First-principles data

A (110) film of ZnS (about 10 Å thick, with O for the outermost S) was studied in HSE06+D3(BJ), where its theoretical energy band gap equals 2.5 eV.